Calculated properties

According to PBE, B(i) (q = 0) in tetragonal Ni2B (nickel boride) (space group I4/mcm, No. 140) (24-atom cell, Ni-rich) (remark: doubtful: it includes the strain energy of another functional's geometry) has a formation energy of 3.65 eV.